With r²SCAN, we obtain for NiCu3Mo2Ti6 [I4mm] an energy of formation of -0.14 eV/atom. With r²SCAN, we obtain for WYBaKO6 [F-43m] (remark: doubtful) a mean electron mass of 0.68 m_e. Calculations on LaYSn2 [P4/mmm] with r²SCAN yield a resistivity times mean free path, ρλ (along c) of 13.97 10⁻¹⁶ Ω m². Calculations on TlZnCsF4 [I4mm] with DSH yield a computed smallest direct gap of 7.603 eV. With AM05, we obtain for In2BP3 [I-4m2] (biaxial ε∥ = -3.6%, (001) plane) a volume of 19.3 Å³/atom. Calculations on Ca2BaS3 [Immm] with HSE06 yield a lowest optical phonon at the zone centre (negative if imaginary) of 90.01 cm⁻¹. Calculations on Zn4CuAu [C2/m] with vdW-DF-cx yield a density of states within about 0.2 eV of the Fermi level of 0.234 states/eV per atom. Calculations on Hf2Mn3Fe [R-3m] with OFR2 (remark: doubtful: it includes the strain energy of another functional's geometry) yield an energy of formation of -0.28 eV/atom. Calculations on BiInScO2 [I4mm] with HSE06 yield a computed band gap of 0.00 eV. With GGA-PBEsol, we obtain for B7P2As3Sb2 [R3m] a volume of 14.2 Å³/atom. With r²SCAN, we obtain for HfZrB4 [Pmmm] (1 + 1 superlattice) an energy of formation of -1.07 eV/atom. Calculations on Ag3Cd2 [Immm] with SevenNet-l3i5 (machine-learned potential) yield a bulk modulus of 75 GPa.